Simulation summary

Rb₂NbSeBr₅ (space group #107) / GGA-PBEsol / shear modulus (VRH average) 6.57 GPa / Hill-averaged Young's modulus 16.98 GPa / C11 26.31 GPa / C12 5.66 GPa / C13 10.07 GPa / C33 18.27 GPa